* CH3Cl (Cmc21), at 4.5 GPa: rVV10 atomic volume 9.2 Å³/atom
* VNiSi (Pnma): PBEsol atomic volume 11.9 Å³/atom
* C4Ge4NbSi6Sn (Amm2): LDA average DOS within approximately ±0.4 eV of the Fermi level 0.363 states/eV per atom
* AgF4Li3Sr4Te4 (I-42m), -3% uniaxial strain along [110]: r²SCAN (remark: doubtful) reciprocal of the direction-averaged inverse hole effective mass 0.568 m0
* CdPdPt4Sb (P4/mmm): HSE12s theoretical band gap Eg 0.00 eV
* AlV3 (P4/mmm): RPA@r2SCAN energy difference ΔE with respect to the P63/mmc phase -61.83 meV per atom
* Pb2ZrTiO6 (PZT 50/50) (Fm-3m): MACE-MPA-0+D3(BJ) (machine-learned potential) compression modulus 172 GPa; vs experimental value: PbZr0.5Ti0.5O3 (alloy): bulk modulus = 76 GPa (ceramic, sample possibly porous)
* KLiNb2O6 (Amm2): PBEsol average electron effective mass 0.52 m0
* Ga2Sb2SeTe5 (P1), on the lattice of Ga2Al2Te5Se: PBEsol average DOS within approximately ±0.2 eV of the Fermi level 0.234 states/eV per atom
* Bi4CaO8Sr (Cm): LDA (remark: doubtful: it includes the strain energy of another functional's geometry) enthalpy of formation -1.95 eV/atom
* PdRu6Sn4 (P3m1): PET-OMat-S (machine-learned potential) (remark: without LO-TO splitting) maximum zone-center phonon frequency (no LO-TO splitting) 237 cm-1
* MnRu3 (Pmmn), -2.4% biaxial strain in the (001) plane: r²SCAN average DOS within approximately ±0.2 eV of the Fermi level 0.847 states/eV per atom, energy relative to the unstrained structure 32.62 meV per atom, mean in-plane stress σ∥ (positive = tensile) -17.59 GPa
* AlNi2Ti3 (P4/mmm): PET-OMat-S (machine-learned potential) enthalpy of formation -0.37 eV/atom
* PtW3 (Pm-3n): HSE06 Poisson's ratio (Voigt–Reuss–Hill average) 0.364, polycrystalline longitudinal sound velocity 4.784 km s⁻¹, vt (polycrystal) 2.213 km s⁻¹, θD^el 297.2 K
* C34H16 (P21/c), -2.25% biaxial strain in the (001) plane, other dimensions held: HSE06+D3 average nearest-neighbor distance 1.196 Å, shortest C–neighbor distance in the first coordination shell 1.080 Å, longest C–X distance (X = first-shell neighbor) 1.456 Å
* Cu2Co2Al7 (C2/m): BEEF-vdW enthalpy of formation -0.27 eV/atom